Computed values

## HfSnS2Se2 (space group P2/m)
LDA results
mean atomic volume: 23 Å3/atom

## Ge3C (space group No. 187)
PET-OMat-S (machine-learned potential) results
mean atomic volume: 18 Å3/atom